First-principles data

Al4Ti2Y (No. 139) by PBEsol → density of states within about 0.4 eV of the Fermi energy 0.947 states/eV per atom
Cu6Ag (No. 148), Zn dopant on an Ag site, sublattice concentration 1/4 by HSE06 → density of states within about 0.4 eV of the Fermi energy 0.230 states/eV per atom